1. Pd2CoGe7Sb (P1, #1): PET-OMat-S (machine-learned potential) (remark: doubtful: the cell and its end members may not have kept one structure) energy of mixing from CoPd2Sb8 and CoPd2Ge8 in the P-1 structure 8.907 meV/atom